With LDA on r2SCAN+rVV10 geometries, we obtain for a freestanding (111)-oriented ZrO₂ thin film 5 cation layers thick, cut from the ferroelectric orthorhombic Pca2_1 phase (polar axis c, with 1 × (O replaced by 2 Cl) on each face per 46 Å² cell) (remark: not checked against measurements; includes the effect of the field from its faces' net charge; it may have no barrier to the lower form; only metastable) a slab excess energy over the bulk crystal and isolated HCl and H₂O at 0 K, divided by the combined area of both faces of 0.835 J/m^2, an E_rel w.r.t. bulk monoclinic P21/c, HCl(g) and H₂O(g) at 0 K of 278.6 meV per cation and an E(products) − E(reactants) per O replaced by 2 Cl when the clean slab reacts with HCl and liberates H₂O of -1.996 eV. With r2SCAN on r2SCAN+rVV10 geometries, we obtain for the 5-cation-layer unsupported (101) slab of polar Pmn2_1 HfO₂ (indexed on a 3.4 × 5.1 × 3.8 Å cell, bare, faces named by its polarization as cut) (remark: not checked against measurements; the film left that phase as it relaxed, and what it became depends on the search) a slab energy in excess of the bulk crystal divided by the total area of both surfaces of 1.459 J/m^2, a ΔE_tot w.r.t. the bulk P21/c phase of 601.1 meV per cation and an electron potential energy in vacuum outside the positive polar surface minus that outside the negative one of -0.04 eV. Calculations on a freestanding (011)-oriented Hf₀.₅Zr₀.₅O₂ thin film 8 cation layers thick, cut from the ferroelectric orthorhombic Pca2_1 phase (polar axis c, Hf and Zr in alternate planes, 1×2 cell, with 3 × (F⁻ added on the positive face and O replaced by F on the negative face) per 75 Å² cell) with PBEsol on r2SCAN+rVV10 geometries (remark: not checked against measurements; includes the effect of the field from its faces' net charge) yield a slab excess energy over the bulk crystal and isolated HF and H₂O at 0 K, divided by the combined area of both faces of 0.678 J/m^2 and an E_rel w.r.t. bulk monoclinic P21/c, HF(g) and H₂O(g) at 0 K of 253.6 meV per cation.